* Lu2Au (#62), geometry optimized at the r²SCAN level, axis convention b < a < c: r2SCAN + spin-orbit coupling ballistic conductance per unit area across the (001) plane 0.166 ×10¹⁵ S/m², ballistic conductance per unit area across the (100) plane 0.134 ×10¹⁵ S/m², ballistic conductance per unit area across the (010) plane 0.212 ×10¹⁵ S/m², ballistic conductance per unit area across the (110) plane 0.198 ×10¹⁵ S/m², ballistic conductance per unit area across the (101) plane 0.153 ×10¹⁵ S/m², ballistic conductance per unit area across the (011) plane 0.210 ×10¹⁵ S/m²
* Lu3Ir3Ga8 (Immm), r2SCAN structure, axes a < b < c: HSE06 ballistic conductance per unit area across the (111) plane 0.392 ×10¹⁵ S/m²
* TiS (#187), r2SCAN-optimized geometry: LAK ballistic conductance per unit area across the (0001) plane 0.0751 ×10¹⁵ S/m², ballistic conductance per unit area across the (10-10) plane 0.0784 ×10¹⁵ S/m², ballistic conductance per unit area across the (11-20) plane 0.0793 ×10¹⁵ S/m², ballistic conductance per unit area across the (10-11) plane 0.0828 ×10¹⁵ S/m²
* BaMg4Si3 (#123), r2SCAN-optimized geometry: r²SCAN ballistic conductance per unit area across the (001) plane 0.0482 ×10¹⁵ S/m², ballistic conductance per unit area across the (100) plane 0.0676 ×10¹⁵ S/m², ballistic conductance per unit area across the (110) plane 0.0716 ×10¹⁵ S/m², ballistic conductance per unit area across the (101) plane 0.0678 ×10¹⁵ S/m², ballistic conductance per unit area across the (111) plane 0.0699 ×10¹⁵ S/m²
* ε1-Cu3Ge (Pmmn), with the a axis shorter than b: r2SCAN + spin-orbit coupling (remark: not checked against measurements) ballistic conductance per unit area across the (001) plane 0.704 ×10¹⁵ S/m², ballistic conductance per unit area across the (100) plane 0.808 ×10¹⁵ S/m², ballistic conductance per unit area across the (010) plane 0.803 ×10¹⁵ S/m², ballistic conductance per unit area across the (110) plane 0.834 ×10¹⁵ S/m², ballistic conductance per unit area across the (101) plane 0.795 ×10¹⁵ S/m², ballistic conductance per unit area across the (011) plane 0.745 ×10¹⁵ S/m²
* beta-Ni3Sb, r2SCAN-optimized geometry: r2SCAN + spin-orbit coupling (remark: the lattice has imaginary phonons at 295 K in one or more functionals) ballistic conductance per unit area across the (001) plane 1.13 ×10¹⁵ S/m², ballistic conductance per unit area across the (110) plane 1.08 ×10¹⁵ S/m², ballistic conductance per unit area across the (111) plane 1.10 ×10¹⁵ S/m²
* Ca2Pd2Cd (#71), r2SCAN-relaxed structure, a < b < c: LAK ballistic conductance per unit area across the (001) plane 0.411 ×10¹⁵ S/m², ballistic conductance per unit area across the (100) plane 0.592 ×10¹⁵ S/m², ballistic conductance per unit area across the (010) plane 0.505 ×10¹⁵ S/m², ballistic conductance per unit area across the (110) plane 0.581 ×10¹⁵ S/m², ballistic conductance per unit area across the (101) plane 0.594 ×10¹⁵ S/m², ballistic conductance per unit area across the (011) plane 0.492 ×10¹⁵ S/m²
* Ca2Ni3Ge2 (#51), crystal structure from r²SCAN, cell edges b, c, a in order of increasing length: HSE06 ballistic conductance per unit area across the (111) plane 0.424 ×10¹⁵ S/m²
* Li3Tl (#225), r2SCAN-optimized geometry: HSE06 ballistic conductance per unit area across the (001) plane 0.726 ×10¹⁵ S/m², ballistic conductance per unit area across the (110) plane 0.720 ×10¹⁵ S/m², ballistic conductance per unit area across the (111) plane 0.737 ×10¹⁵ S/m²
* Au2InGa2 (P63/mmc), r2SCAN structure: PBEsol ballistic conductance per unit area across the (0001) plane 0.491 ×10¹⁵ S/m², ballistic conductance per unit area across the (10-10) plane 0.682 ×10¹⁵ S/m², ballistic conductance per unit area across the (11-20) plane 0.694 ×10¹⁵ S/m², ballistic conductance per unit area across the (10-11) plane 0.672 ×10¹⁵ S/m²
* Y3Ru (#62), r²SCAN meta-GGA geometry, axes labelled b, a, c from longest to shortest: r²SCAN ballistic conductance per unit area across the (001) plane 0.220 ×10¹⁵ S/m², ballistic conductance per unit area across the (100) plane 0.180 ×10¹⁵ S/m², ballistic conductance per unit area across the (010) plane 0.228 ×10¹⁵ S/m², ballistic conductance per unit area across the (110) plane 0.197 ×10¹⁵ S/m², ballistic conductance per unit area across the (101) plane 0.204 ×10¹⁵ S/m², ballistic conductance per unit area across the (011) plane 0.220 ×10¹⁵ S/m²
* BaCu2As2 (#139), r2SCAN-optimized geometry: r²SCAN ballistic conductance per unit area across the (001) plane 0.359 ×10¹⁵ S/m², ballistic conductance per unit area across the (100) plane 0.546 ×10¹⁵ S/m², ballistic conductance per unit area across the (110) plane 0.533 ×10¹⁵ S/m², ballistic conductance per unit area across the (101) plane 0.530 ×10¹⁵ S/m², ballistic conductance per unit area across the (111) plane 0.531 ×10¹⁵ S/m²
* Au3Cd (Pm-3m): r2SCAN + spin-orbit coupling (remark: not checked against measurements) ballistic conductance per unit area across the (001) plane 0.811 ×10¹⁵ S/m², ballistic conductance per unit area across the (110) plane 0.853 ×10¹⁵ S/m², ballistic conductance per unit area across the (111) plane 0.827 ×10¹⁵ S/m², orientation-averaged ballistic conductance per unit area 0.830 ×10¹⁵ S/m²
* MoCo2B4 (#71), r2SCAN-relaxed structure, a < b < c: r²SCAN ballistic conductance per unit area across the (111) plane 0.572 ×10¹⁵ S/m²
* ScZn2 (#194), r2SCAN-optimized geometry: r²SCAN ballistic conductance per unit area across the (0001) plane 0.438 ×10¹⁵ S/m², ballistic conductance per unit area across the (10-10) plane 0.537 ×10¹⁵ S/m², ballistic conductance per unit area across the (11-20) plane 0.539 ×10¹⁵ S/m², ballistic conductance per unit area across the (10-11) plane 0.525 ×10¹⁵ S/m²
* V2C (#60), geometry optimized at the r²SCAN level, axis convention a < c < b: HSE06 ballistic conductance per unit area across the (001) plane 0.365 ×10¹⁵ S/m², ballistic conductance per unit area across the (100) plane 0.352 ×10¹⁵ S/m², ballistic conductance per unit area across the (010) plane 0.269 ×10¹⁵ S/m², ballistic conductance per unit area across the (110) plane 0.327 ×10¹⁵ S/m², ballistic conductance per unit area across the (101) plane 0.363 ×10¹⁵ S/m², ballistic conductance per unit area across the (011) plane 0.323 ×10¹⁵ S/m²
* C14 Laves phase KAu2 (#194), r2SCAN-optimized geometry: LAK ballistic conductance per unit area across the (0001) plane 0.302 ×10¹⁵ S/m², ballistic conductance per unit area across the (10-10) plane 0.337 ×10¹⁵ S/m², ballistic conductance per unit area across the (11-20) plane 0.352 ×10¹⁵ S/m², ballistic conductance per unit area across the (10-11) plane 0.381 ×10¹⁵ S/m²
* Li5Ni3N3 (#189): TASK (remark: not checked against measurements) ballistic conductance per unit area across the (0001) plane 1.28 ×10¹⁵ S/m², ballistic conductance per unit area across the (10-10) plane 0.109 ×10¹⁵ S/m², ballistic conductance per unit area across the (11-20) plane 0.113 ×10¹⁵ S/m², ballistic conductance per unit area across the (10-11) plane 1.09 ×10¹⁵ S/m², orientation-averaged ballistic conductance per unit area 0.652 ×10¹⁵ S/m²
* HfPdSi (Pnma), r2SCAN structure, axes b < a < c: r2SCAN + spin-orbit coupling (remark: its Fermi surface is small, so slight doping could change this greatly) ballistic conductance per unit area across the (111) plane 0.0464 ×10¹⁵ S/m²
* LaRh3Si2 (P6/mmm), r2SCAN structure: HSE06 ballistic conductance per unit area across the (0001) plane 0.636 ×10¹⁵ S/m², ballistic conductance per unit area across the (10-10) plane 0.220 ×10¹⁵ S/m², ballistic conductance per unit area across the (11-20) plane 0.220 ×10¹⁵ S/m², ballistic conductance per unit area across the (10-11) plane 0.537 ×10¹⁵ S/m²
* Nb4B3C2 (Cmcm), r2SCAN structure, axes c < a < b: PBEsol ballistic conductance per unit area across the (001) plane 0.429 ×10¹⁵ S/m², ballistic conductance per unit area across the (100) plane 0.421 ×10¹⁵ S/m², ballistic conductance per unit area across the (010) plane 0.167 ×10¹⁵ S/m², ballistic conductance per unit area across the (110) plane 0.419 ×10¹⁵ S/m², ballistic conductance per unit area across the (101) plane 0.413 ×10¹⁵ S/m², ballistic conductance per unit area across the (011) plane 0.428 ×10¹⁵ S/m²
* C54 TiSi2, a < b < c axis setting: PBEsol (remark: not checked against measurements) ballistic conductance per unit area across the (001) plane 0.535 ×10¹⁵ S/m², ballistic conductance per unit area across the (100) plane 0.670 ×10¹⁵ S/m², ballistic conductance per unit area across the (010) plane 0.593 ×10¹⁵ S/m², ballistic conductance per unit area across the (110) plane 0.652 ×10¹⁵ S/m², ballistic conductance per unit area across the (101) plane 0.643 ×10¹⁵ S/m², ballistic conductance per unit area across the (011) plane 0.613 ×10¹⁵ S/m²
* LaZn2 (Imma), r2SCAN structure, axes a < c < b: PBEsol ballistic conductance per unit area across the (111) plane 0.538 ×10¹⁵ S/m²
* BaPd2P2 (#123), r2SCAN-optimized geometry: r2SCAN + spin-orbit coupling ballistic conductance per unit area across the (001) plane 0.249 ×10¹⁵ S/m², ballistic conductance per unit area across the (100) plane 0.330 ×10¹⁵ S/m², ballistic conductance per unit area across the (110) plane 0.400 ×10¹⁵ S/m², ballistic conductance per unit area across the (101) plane 0.333 ×10¹⁵ S/m², ballistic conductance per unit area across the (111) plane 0.377 ×10¹⁵ S/m²
* Ba5Pb3 (#140), r2SCAN-optimized geometry: HSE06 (remark: the structure isn't fully relaxed; its Fermi surface is small, so slight doping could change this greatly) ballistic conductance per unit area across the (001) plane 0.0200 ×10¹⁵ S/m², ballistic conductance per unit area across the (100) plane 0.0374 ×10¹⁵ S/m², ballistic conductance per unit area across the (110) plane 0.0390 ×10¹⁵ S/m², ballistic conductance per unit area across the (101) plane 0.0359 ×10¹⁵ S/m², ballistic conductance per unit area across the (111) plane 0.0379 ×10¹⁵ S/m²
* LuNiAl4 (#63), geometry optimized at the r²SCAN level, axis convention a < c < b: r²SCAN ballistic conductance per unit area across the (001) plane 0.498 ×10¹⁵ S/m², ballistic conductance per unit area across the (100) plane 0.554 ×10¹⁵ S/m², ballistic conductance per unit area across the (010) plane 0.288 ×10¹⁵ S/m², ballistic conductance per unit area across the (110) plane 0.541 ×10¹⁵ S/m², ballistic conductance per unit area across the (101) plane 0.550 ×10¹⁵ S/m², ballistic conductance per unit area across the (011) plane 0.467 ×10¹⁵ S/m²
* LuAlB4 (Cmmm), r2SCAN structure, axes c < a < b: PBEsol ballistic conductance per unit area across the (001) plane 0.495 ×10¹⁵ S/m², ballistic conductance per unit area across the (100) plane 0.267 ×10¹⁵ S/m², ballistic conductance per unit area across the (010) plane 0.222 ×10¹⁵ S/m², ballistic conductance per unit area across the (110) plane 0.267 ×10¹⁵ S/m², ballistic conductance per unit area across the (101) plane 0.462 ×10¹⁵ S/m², ballistic conductance per unit area across the (011) plane 0.470 ×10¹⁵ S/m²
* La3Sn5 (#63), geometry optimized at the r²SCAN level, axis convention b < a < c: r2SCAN + spin-orbit coupling ballistic conductance per unit area across the (111) plane 0.255 ×10¹⁵ S/m²
* ScGe (#63), r²SCAN meta-GGA geometry, axes labelled b, a, c from longest to shortest: HSE06 ballistic conductance per unit area across the (111) plane 0.562 ×10¹⁵ S/m²
* BaAl2 (#227), r2SCAN-optimized geometry: LAK ballistic conductance per unit area across the (001) plane 0.492 ×10¹⁵ S/m², ballistic conductance per unit area across the (110) plane 0.501 ×10¹⁵ S/m², ballistic conductance per unit area across the (111) plane 0.501 ×10¹⁵ S/m²
* Y3Ge4 (#63), r2SCAN-relaxed structure, a < b < c: HSE06 ballistic conductance per unit area across the (111) plane 0.282 ×10¹⁵ S/m²
* ScFeB4 (#55), r²SCAN meta-GGA geometry, axes labelled b, a, c from longest to shortest: PBEsol ballistic conductance per unit area across the (001) plane 0.347 ×10¹⁵ S/m², ballistic conductance per unit area across the (100) plane 0.340 ×10¹⁵ S/m², ballistic conductance per unit area across the (010) plane 0.369 ×10¹⁵ S/m², ballistic conductance per unit area across the (110) plane 0.342 ×10¹⁵ S/m², ballistic conductance per unit area across the (101) plane 0.350 ×10¹⁵ S/m², ballistic conductance per unit area across the (011) plane 0.348 ×10¹⁵ S/m²